Simulation summary

Q: What does r2SCAN give for C14 Laves phase SmRu2?
A: The Néel temperature TN with the 4f magnetic moments neglected is 131 K, the TMF (4f moments excluded) is 177 K and the Curie–Weiss temperature excluding 4f moments is 113 K.